Computed values

TlOH (space group R3m)
functional: rev-vdW-DF2
V/N: 18.7 Å3/atom

TaOF3 (space group P212121)
functional: r2SCAN+rVV10
crystallographic density Dx: 5.81 g/cc
decomposition energy ΔEd (compound minus competing phases): 125 meV/atom
atomization energy per atom: 6.09 eV/atom

NaScF4 (space group P2/c)
functional: r2SCAN
formation energy: -3.85 eV/atom

B2 LuZn
functional: r2SCAN
bulk modulus B0: 75 GPa

CaY2Ir6 (space group I41/amd)
functional: PBE
V/N: 18.1 Å3/atom

U2V (space group P6/mmm)
functional: r2SCAN
crystallographic density Dx: 17.11 g/cc
decomposition energy ΔEd (compound minus competing phases): -89 meV/atom
atomization energy per atom: 5.29 eV/atom
DOS(EF): 1.10 per eV per atom

ordered Cs0.5Rb0.5FeO2 (space group P21)
functional: r2SCAN+U
formation energy: -1.78 eV/atom

Ag2MnTeO6 (space group Imm2)
functional: PBE
net spin moment: 0.00 Bohr magnetons per atom

LiSr3NbO6 (space group R-3c)
functional: r2SCAN
net spin moment: 0.00 Bohr magnetons per atom

Ba3TiO5 (space group I4/mcm)
functional: r2SCAN
crystallographic density Dx: 5.64 g/cc
decomposition energy ΔEd (compound minus competing phases): -7 meV/atom
atomization energy per atom: 5.95 eV/atom

CsCaBi (space group P4/nmm)
functional: HSE06 with spin-orbit coupling
Eg,dir − Eg (HSE06+SOC): 0.11 eV
HSE06 energy gap without minus with spin-orbit interaction: 0.41 eV

Ag2V2O7 (space group C2/m)
functional: r2SCAN
formation energy: -1.63 eV/atom